DFT results

Hf2CuScN4 (space group Cmcm, orthorhombic)
functional: HSE06 hybrid DFT
theoretical minimum direct band gap: 1.353 eV
hole effective mass (harmonic mean over directions): 0.866 mₑ

PdAu2Fe4 (space group Cmmm)
functional: MS-B86bl
remark: doubtful: it includes the strain energy of another functional's geometry
heat of formation: 0.03 eV per atom

Ga2STe2 (space group Imm2)
functional: r2SCAN meta-GGA
electron band mass: 0.31 mₑ

Al6RhIrTa4 (space group P-3m1, trigonal)
functional: DFT (PBEsol)
heat of formation: -0.55 eV per atom